low-density a-InGaZnO4 model with ρ = 4.75 g·cm⁻³, O atom (bonded to 2 In, 1 Ga and 1 Zn; 3.98 Å from the defect) at interstitial H (charge +1; as a hydroxyl; nearest metals Zn at 2.5 Å, In at 2.6 Å, Ga at 2.6 Å, Zn at 2.6 Å and Zn at 2.8 Å)
functional: LAK on r²SCAN geometries
remark: such values missed their lab check; a learned potential made the glass; includes a lasting rearrangement of the glass; the sign means little, as η is near 1
quadrupole coupling C_Q of ¹⁷O: 2.30 MHz